Simulation summary

compound, symmetry, functional, remark, formation enthalpy [eV per atom]
In6GaAlN6As2, Cm, DFT-PBEsol, -, -0.09
AuPtTi, I4mm, DFT (r2SCAN), -, -0.78
NbTlK2O4, I-42m, hybrid DFT (HSE06), -, -2.02
YLaK2O4, P2/m, DFT-PBEsol, -, -2.78
Ga2NP, Cm, PET-OMat-S (machine-learned potential), -, -0.30
SrTa2V2O11, Cm, hybrid DFT (HSE06), -, -2.87
Hg2MgSTe2, I-4m2, PET-MAD-S 1.6 (machine-learned potential), -, -0.48
GaSc4C2Sb, P-6m2, PET-OMat-S (machine-learned potential), -, -0.67
GaB4N2P3, R3m, r²SCAN+rVV10, -, -0.25
YLu3O6, R-3, DFT-PBEsol, -, -3.61
Al2CaTe4, P-42m, DFT (LDA), -, -0.64
ZnPt2Si, P21/m, DFT (LDA), doubtful: it includes the strain energy of another functional's geometry, -0.54